First-principles data

formula	space group	system	observed	method	remark	result
SiGe<sub>5</sub>	Imm2, orthorhombic	-	-	DFT (r2SCAN)	-	E<sub>form</sub> 0.01 eV atom⁻¹
AgInGeTe4	I-4	-	-	DFT (r2SCAN)	-	hole conductivity effective mass (directional harmonic mean) 0.268 m₀; G<sub>VRH</sub> 12.37 GPa; Young's modulus (Voigt–Reuss–Hill average) 31.88 GPa; elastic tensor component C<sub>11</sub> 37.95 GPa; elastic tensor component C<sub>12</sub> 13.00 GPa; elastic tensor component C<sub>13</sub> 22.71 GPa
ZrV<sub>2</sub>CN<sub>2</sub>	Imm2, orthorhombic	-	-	DFT (PBEsol)	-	bulk modulus B 282 GPa
TiTaGe<sub>2</sub>	Pmmm, orthorhombic	-	-	PET-OMAD-S (machine-learned potential)	-	mean atomic volume 15.9 A^3/atom
AlGaS3	Cc	-	-	WC	-	E<sub>form</sub> -0.87 eV atom⁻¹
wurtzite-derived ZnSiN<sub>2</sub>	-	sheared by +3.6% between the [001] and [100] axes	-	vdW-DF-cx	-	computed E<sub>g</sub>^dir 3.693 eV
TaNbMn	Ima2, orthorhombic	-	-	DFT (LDA)	doubtful: it includes the strain energy of another functional's geometry	mixing energy relative to Nb<sub>2</sub>Mn and Ta<sub>2</sub>Mn in the I4/mcm structure -33.13 meV per atom
Nb<sub>3</sub>Ta	Fm-3m, cubic	-	-	DFT (r2SCAN)	doubtful: two programs disagree under PBEsol	λ<sub>e</sub>-ph 1.353
stannite Cu<sub>2</sub>HgSnSe<sub>4</sub>	I-42m, tetragonal	-	band gap = 0.17 eV (tetragonal)	hybrid DFT (HSE06)	-	computed E<sub>g</sub>^dir 0.342 eV
Ga<sub>3</sub>Al<sub>2</sub>N<sub>4</sub>P	Cm, monoclinic	+2% biaxial strain in (010), no Poisson relaxation	-	DFT (r2SCAN)	-	computed E<sub>g</sub>^dir 0.550 eV
WMoSi<sub>4</sub>C<sub>6</sub>	P3m1, trigonal	-	-	rev-vdW-DF2	-	density of states within about 0.4 eV of the Fermi energy 0.326 states/eV per atom
Ta<sub>3</sub>NbS<sub>8</sub>	R-3m, rhombohedral	-	-	HSE06+D3(BJ)	-	density of states within about 0.4 eV of the Fermi energy 0.355 states/eV per atom